DFT results

Task: estimate the HSE result for tetragonal In5Se8 in I-4m2 (remark: doubtful: the cells may differ in a second way, such as a distortion that only some of them made, so their differences needn't come from the stated change).
Answer: density of states within about 0.4 eV of the Fermi level 0.552 states/eV per atom